aqueous [Hf(NCS)(OH)3(H2O)2], distorted octahedral, singlet, ligand bound by 1 N; ligand, in any protonation state: thiocyanate; ωB97M-V/SMD//B3LYP-D4 with no outer waters; intrinsic atomic orbital charge on Hf: 1.69 e; intrinsic atomic orbital charge on the NCS ligand: -0.67 e; mean intrinsic atomic orbital charge per hydroxide ligand: -0.46 e; mean intrinsic atomic orbital charge per water ligand: 0.18 e; intrinsic atomic orbital charge on the most positive H: 0.441 e
diamond-cubic Ge in Fd-3m, vacancy of Ge next to a vacancy of Ge, at the measured lattice, charge -2, spin 1, about C2h symmetry, nucleus: Ge with 4 Ge at 2.45 to 2.49 Å, 4.41 Å from the atom with the most spin, mean of 2 alike; r2SCAN on HSE06 geometries (remark: the ground state is unsure; probably depends on the cell's size); net spin on the atom (in its Voronoi cell): 0.013 electrons
Gd-doped polar orthorhombic ZrO2 (Pca2₁) with Gd on 6.25% of cation sites and charge-compensating vacancies on 1.56% of O sites, in-plane lattice fixed to the polar phase's (001) plane at +2% biaxial strain, most stable orientation of this phase, one Zr30Gd2O63 special quasirandom structure; r2SCAN+rVV10 (remark: not checked against measurements); energy relative to the polar Pca21 film: -14.1 meV per formula unit
amorphous InZnO_x (In/Zn = 1/3), O atom (bonded to 1 In and 3 Zn; 3.78 Å from the defect) at interstitial H (charge +1; as a hydroxyl; nearest metals Zn at 2.3 Å, In at 2.7 Å, Zn at 2.7 Å, Zn at 2.8 Å and In at 2.8 Å); LAK on r2SCAN geometries (remark: such values missed their lab check; a learned potential made the glass); quadrupole coupling C_Q of ¹⁷O: -1.41 MHz
H-covered GaP(001)-2×2, reaction InCH3(g) + H* → InH(CH3)* (insertion in a surface bond) at a surface P atom, dimers with one H each, 1.18 nm² simulation cell; r2SCAN+rVV10 (remark: not checked against measurements); adsorption energy before reaction (negative if bound): -0.70 eV; reaction energy (from the separated reactants to the product): -1.32 eV
gaseous Rh(PH3)⁻, triplet, anion of: (phosphine)rhodium; B2GP-PLYP-D3(BJ)//ωB97X-D3(BJ) (remark: the singlet is spin-contaminated, so the true gap is probably about twice this; a ground state's spin is unsure; more diffuse functions might bind the anion more); electronic energy of the singlet relative to the triplet: 0.07 eV
reaction MoH2(Cp)* → MoH2* + (Cp)* on Mo(110); harmonic transition-state theory on r2SCAN+rVV10//rev-vdW-DF2 (remark: the same calculation in rev-vdW-DF2 missed its lab check on barriers); log10 of the forward rate constant in s⁻¹ (200 °C): 9.2; log10 of the forward rate constant in s⁻¹ (300 °C): 9.8; log10 of the forward rate constant in s⁻¹ (400 °C): 10.2; log10 of the backward rate constant in s⁻¹ (300 °C, per site at unit coverages): 10.3
an isolated pair of neutral Pd and Ag atoms, lowest electronic state found, the interaction energy over the bare nuclei's repulsion; scalar-relativistic r2SCAN (remark: not checked against measurements); screening function (0.35 Å apart): 0.0954; screening function (0.4 Å apart): 0.0748; screening function (0.45 Å apart): 0.0603; screening function (0.5 Å apart): 0.0496; screening function (0.6 Å apart): 0.0340; screening function (0.7 Å apart): 0.0227
F-bearing a-SiO2 in a rearranged geometry after 1:2 exchange of O for F at 4.1 O sites/nm², reaction O(surface) + 2 HF(g) → 2 F(surface) + H2O(g), surface unit cell of 1.45 nm²; RPBE//r2SCAN+rVV10 (remark: not checked against measurements; a rebuilt layer, which a real surface needn't reach; one patch of a glass that a learned potential made); mean reaction energy (from zero up to this coverage): -0.85 eV; mean reaction energy (from 2.8 per nm² up to this coverage): -0.79 eV
clean Ge(001)-(2×1) with a top layer of Si, reaction BH3(g) → BH2* + H* (dissociative adsorption) at the two atoms of one dimer (bare Si and bare Si), surface cell area 2.56 nm²; rev-vdW-DF2//r2SCAN+rVV10 (remark: r2SCAN+rVV10 missed its lab check on barriers; a higher saddle may lie on the way; the saddle covers only a later part of the step); activation barrier (from the start of the path): 0.07 eV; transition-state energy (relative to the separated reactants): -1.84 eV; reverse barrier: 0.03 eV
dissociation of adsorbed SiHCl3 into adsorbed SiCl3 and an adsorbed H atom on Si-terminated IrSi(011) (axes b < a < c); rev-vdW-DF2; Si-H distance in the transition state (breaking bond): 1.56 Å; magnitude of the transition state's imaginary frequency (rigid slab): 60 cm-1; net Bader charge on the adsorbate in the transition state: -0.04 e; zero-point correction to the forward barrier: -0.01 eV
W + I dissociation channel of the isolated WI molecule; ωB97M-V//ωB97X-D3(BJ) (remark: not checked against measurements; includes a large, rough spin-orbit shift; a ground state's spin is unsure); bond dissociation energy at 0 K: 2.87 eV
HCOOH adsorption complex on OH-covered amorphous HfO2, with 6.7 OH groups/nm², undissociated, 0.84 molecules/nm²; r2SCAN+rVV10 (remark: one small patch, and a learned potential made the glass; at best metastable, as a reacted form is lower in r2SCAN+rVV10); shortest bond from adsorbate O to surface Hf: 2.35 Å; shortest hydrogen bond (O-H···O, from the adsorbate's H to the acceptor): 1.43 Å; largest change in O-H bond length on adsorption: 0.092 Å; largest change in C-O bond length on adsorption: -0.054 Å; largest change in C-H bond length on adsorption: -0.001 Å
amorphous InGaZnO4 of low density (5.24 g/cm³), Zn atom (bonded to 4 O at 1.93 to 2.04 Å), defect-free, quenched sample 2; HSE06 on r2SCAN geometries (remark: such values missed their lab check; a learned potential made the glass); quadrupole coupling C_Q of ⁶⁷Zn: 17.2 MHz
fcc lithium metal, r2SCAN-optimized geometry; r2SCAN + Boltzmann transport with a constant mean free path (remark: this method missed its lab check); ordinary weak-field Hall coefficient at 295 K (negative if electron-like): -1.23 ×10⁻¹⁰ m³/C
dissociation of adsorbed Al(C2H5)3 into adsorbed Al(C2H5)2 and C2H5 on Al-terminated RuAl(100) with 15.8 preadsorbed O atoms per nm², 1.07 nm² surface supercell; rev-vdW-DF2 (remark: the surface itself rearranges; may include a further rebuilding of the surface); Al-C distance in the transition state (breaking bond): 2.76 Å; magnitude of the transition state's imaginary frequency (rigid slab): 69 cm-1; net Bader charge on the adsorbate in the transition state: 0.11 e; zero-point correction to the forward barrier: -0.01 eV
copper atom in place of scandium at the Σ5 [001](310) symmetric tilt grain boundary in L12 Al3Sc, one impurity atom per 1.06 nm²; r2SCAN (remark: not checked against measurements); Rice-Wang change in the work of separation per solute atom (negative if embrittling) (solute at its most stable site on either fracture surface): -0.49 eV; change in the work of separation per area (solute at its most stable site on either fracture surface): -0.07 J/m²; free-surface segregation energy from a substitutional site in bulk Al3Sc (negative if bound) (solute at its most stable site on either fracture surface): -1.50 eV
intermetallic Lu3Ru in Pnma, r2SCAN-optimized geometry with lattice parameters c < a < b; PBEsol; ballistic conductance per area (across the (001) plane): 0.203 ×10¹⁵ S/m²; ballistic conductance per area (across the (100) plane): 0.176 ×10¹⁵ S/m²; ballistic conductance per area (across the (010) plane): 0.240 ×10¹⁵ S/m²; ballistic conductance per area (across the (110) plane): 0.200 ×10¹⁵ S/m²; ballistic conductance per area (across the (101) plane): 0.195 ×10¹⁵ S/m²; ballistic conductance per area (across the (011) plane): 0.212 ×10¹⁵ S/m²
(0001) surface of β-Si3N4 with 6.0 OH and 6.0 NH groups per square nanometre, reaction Mo(cht)(CO)3 → Mo(cht)(CO)2* + CO (Mo(cht)(CO)3 = tricarbonyl(cycloheptatriene)molybdenum), 1.50 nm² surface unit cell, gas-phase pressure of 10 Pa; transition-state theory on HSE06-D3(BJ)//r2SCAN+rVV10 (remark: r2SCAN+rVV10 missed its lab check on sticking probabilities; a higher saddle may lie on the way; the slab has a lower form); log10 of the net rate per site in s⁻¹, ignoring competing reactions (150 °C): -10.8; log10 of the net rate per site in s⁻¹, ignoring competing reactions (250 °C): -9.0; log10 of the net rate per site in s⁻¹, ignoring competing reactions (350 °C): -7.8; log10 of the net rate per site in s⁻¹, ignoring competing reactions (450 °C): -6.9
B4 zinc(II) oxide, Ni_Zn, q = +1, S = 3/2, n_def = 1×10²⁰ cm⁻³, without phonon–carrier scattering, orientational average; PBEsol (partly with r2SCAN force constants) + T-matrix and Boltzmann transport (remark: the same calculation in r2SCAN missed its lab check on dopants that give free carriers; the defect's scattering is probably a little low; leaves out scattering by the defect's spin or reorientation); reduction of the lattice thermal conductivity at 300 K: 7.1 %; added thermal resistivity at 300 K: 1.6 m K/kW
O vacancy close to the Si(001)/Si4O5N2 interface, 1.9 Å into the amorphous Si4O5N2 from interface 1, total charge +1, reaction: Si-H-Si → Si-Si + H on a nearby anion; r2SCAN + harmonic transition-state theory (remark: one path at one site in one model; only H's modes are counted; no tunnelling; not checked against measurements); kinetic isotope effect on the forward rate, hydrogen over deuterium (at 125 °C): 1.8; kinetic isotope effect on the forward rate, hydrogen over deuterium (at 400 °C): 1.5; kinetic isotope effect on the reverse rate, hydrogen over deuterium (at 125 °C): 4.0; kinetic isotope effect on the reverse rate, hydrogen over deuterium (at 400 °C): 2.4
4H-SiC (P63mc) with As on 2.78% of the C sites (1.3×10²¹ cm⁻³), periodic array of neutral dopants, site beside 4 Si (hexagonal), at the undoped r2SCAN lattice, site symmetry 3m, no spin-orbit coupling; LAK on r2SCAN geometries (remark: not checked against measurements; another form is close in energy, and other methods may prefer it); shift of the valence band edge on doping (aligned at the host's cores): 0.103 eV; spectral weight kept by the valence band edge: 84 %; share of the valence band edge on As: 10 %; shift of the conduction band edge on doping (aligned at the host's cores): -0.182 eV; spectral weight kept by the conduction band edge: 95 %; share of the conduction band edge on As: 2.7 %
oxygen vacancy (V_O) in amorphous indium gallium zinc oxide with In:Ga:Zn = 4:1:1, number of atoms: 174, sample index: 2; HISS (remark: a learned potential made the glass; not checked against measurements; corrected for the glass's own relaxation); transition level below conduction band (+2/0, between each charge's most stable site): -0.07 eV
monoclinic ZrO2 in P21/c, Rh on Zr's site, net spin 1 μB at charge 0 and 0 μB at charge -1; HISS (remark: the host also self-traps holes; such values missed their lab check); vertical emission energy if radiative (hole capture at charge -1): 1.29 eV; vertical photoionization energy (hole release from charge 0): 3.03 eV
insertion Al(CH3)2Cl(g) + SiH2(g) → Al(SiH2Cl)(CH3)2(g); PBE0-D3(BJ)//ωB97X-D3(BJ) (remark: the same calculation in ωB97M-V missed its lab check on activation energies); transition-state enthalpy at 298 K (relative to the separated reactants, singlet path, step 2 of 2): -164.5 kJ/mol
gas-phase RuHF fragmenting into RuF and atomic hydrogen; r2SCAN-D4//ωB97X-D3(BJ) (remark: not checked against measurements; a ground state's spin is unsure); bond dissociation energy at 0 K: 2.86 eV
Ru(0001), with a quarter layer of O in hcp hollows (2×2), reaction Hf(NMe2)4 → Hf(NMe2)3* + NMe2* (Hf(NMe2)4 = tetrakis(dimethylamido)hafnium), 1.01 nm² cell; RPBE//r2SCAN+rVV10 (remark: r2SCAN+rVV10 missed its lab check on barriers; crowded by its periodic images; the saddle may be that of another motion); activation barrier (from the adsorbed state): 0.27 eV; transition-state energy (relative to the separated reactants): 1.06 eV
A-type lanthana, Mn_La, μ_tot(q = +1) = 3 μB, μ_tot(q = 0) = 4 μB, q = +1 in a metastable atomic configuration; HISS (remark: one charge is never the lowest (negative U); may be a broken-symmetry spin state; the host itself traps this carrier about as well; this method missed its lab check); transition level above valence band (+1/0): 1.20 eV; transition level below conduction band (+1/0): 4.69 eV
gaseous WF(OH), name: fluoro(hydroxo)tungsten; B2GP-PLYP-D3(BJ)//ωB97X-D3(BJ) (remark: not checked against measurements); anion vertical detachment energy: 1.17 eV
the gas-phase silylation Al(CH3)3 + SiH4 → Al(SiH3)(CH3)2 + CH4; PBE0-D3(BJ)//ωB97X-D3(BJ) (remark: not checked against measurements); reaction enthalpy at 298 K: -13.1 kJ/mol
SiO2 on Si0.75Ge0.25(110) strained to Si, Si atom (bonded to 1 H at 1.46 Å and 3 O at 1.60 to 1.63 Å; 4.3 Å into the amorphous SiO2 from the interface) in a stack; HSE06 ΔSCF (remark: atoms' shifts narrowly missed their lab check; one small model of the interface; the frozen core made Si's shifts 12% too large in test molecules; includes this model's interface dipole); core-level Si 2p binding-energy shift (relative to the mean line inside the Si0.75Ge0.25): 3.11 eV
V_Zr at the Si-terminated (010) surface of CrB-type ZrSi, bulk-truncated surface, most stable termination; RPBE + transition-state theory with r2SCAN vibrations (remark: the same calculation in r2SCAN missed its lab check on pure metals' adatoms); log10 of the defect's own diffusion coefficient in cm²/s at 300 °C (across [001]): -24.9; log10 of the surface mass-transport diffusivity δD in cm³/s at 100 °C (across [001], stoichiometric crystal): -70.5; log10 of the surface mass-transport diffusivity δD in cm³/s at 300 °C (across [001], stoichiometric crystal): -48.5; log10 of the surface mass-transport diffusivity δD in cm³/s at 400 °C (across [001], stoichiometric crystal): -42.5